Simulation summary

formula, symmetry, theory, density [g/cm³], energy above competing phases [meV/atom], cohesive energy [eV/atom]
monoclinic LiAl(TeO3)2, P2_1, DFT-r2SCAN, 4.90, 20, 4.50